DFT results

With r2SCAN, we obtain for LaPdGe2Si in I4mm a lattice parameter along the a axis of 4.479 Å, a unit-cell edge length c of 9.753 Å, a crystallographic density Dx of 7.105 g cm⁻³ and a mean nearest-neighbor separation of 2.609 Å.

Calculations on the Li-Zr-Cu compound LiZrCu4 in F-43m ([110], [001] shear strain component = +4.5%) with r2SCAN yield a D(E) averaged from about 0.2 eV below to about 0.2 eV above EF of 0.551 states/eV per atom, an elastic strain energy of 5.854 meV/atom and a shear stress component of 2.959 GPa.

Calculations on the Ti-Re-Pt compound Ti3RePt2 in P4/mmm with r2SCAN yield a crystallographic density Dx of 12.93 g cm⁻³, a mean nearest-neighbor separation of 2.692 Å, a lattice parameter along the a axis of 3.219 Å, a unit-cell edge length c of 8.919 Å and a ⟨d⟩ from the Pt site to its 14 NNs of 2.903 Å.

With PET-OMat-S+D3(BJ) (machine-learned potential), we obtain for SrZnAsI in R-3m (remark: without LO-TO splitting) a highest-frequency Γ mode without LO–TO splitting of 204 cm⁻¹.

With r2SCAN, we obtain for InB3P2Sb2 in P3m1 a crystallographic density Dx of 5.181 g cm⁻³, a mean nearest-neighbor separation of 2.190 Å, a lattice parameter along the a axis of 3.672 Å, a unit-cell edge length c of 12.43 Å and a ⟨d⟩ from the B site to its 4 NNs of 2.224 Å.

Calculations on the hafnium niobium carbide HfNbC2 in P-6m2 with PBEsol yield a D(E) averaged from about 0.2 eV below to about 0.2 eV above EF of 0.274 states/eV per atom, an average electron speed at the Fermi level of 6.031 10⁵ m/s, a direction-averaged ωp of 4.576 eV, a bare in-plane plasma frequency ωp,ab of 3.370 eV, a Drude plasma energy ħω_p along the c axis of 6.332 eV and a ρ × λ (directional average) of 15.33 10⁻¹⁶ Ω m².

Calculations on YVOSe2 in C2/m (at 5 gigapascals) with PBEsol+SOC yield a total magnetic moment per atom of 0.40 μ_B/atom.

With TM, we obtain for the calcium gallium oxide Ca3GaO in Pm-3m a volume of 21.7 Å^3/atom.